First-principles data

r2SCAN predicts that a neutral Ca vacancy in Ca4MgAg3 [P4/mmm] (32-atom cell) has a density of states within about 0.4 eV of the Fermi level of 0.657 states/eV per atom.

vdW-DF2 gives monoclinic BaCaLaN2 [#10] a density of states within about 0.4 eV of the Fermi level of 0.290 states/eV per atom and an energy of mixing from Ca2LaN2 and Ba2LaN2 in the R-3m structure of 2.097 meV/atom.

OFR2 predicts that Ga at the Ru position in tetragonal Al3Ru2 [#139] (1 in every 18 substituted) has a density of states within about 0.4 eV of the Fermi level of 0.263 states/eV per atom.

r2SCAN+D3(BJ)-ATM predicts that Zn at the Al position in orthorhombic Al2BaMg5 [#71] (1 in every 16 substituted) has a density of states within about 0.4 eV of the Fermi level of 0.401 states/eV per atom.

r2SCAN gives Ta substituting for Y in YScPt2 [P21/m] (1 in 8) a density of states within about 0.4 eV of the Fermi level of 0.487 states/eV per atom.

r2SCAN+SOC gives Ga at the Mo position in A15 Mo3Sn [#223] (1 in every 24 substituted) a density of states within about 0.4 eV of the Fermi level of 0.563 states/eV per atom.

r2SCAN predicts that Ti substituting for Zr (8-fold site) in Zr5Ga3 [P63/mcm] (1 in 20) has a density of states within about 0.4 eV of the Fermi level of 0.880 states/eV per atom.

r2SCAN-L gives Cl at the S position (site 1 of 4) in monoclinic S8Sn3Ta [#10] (1 in every 16 substituted) a density of states within about 0.4 eV of the Fermi level of 0.304 states/eV per atom.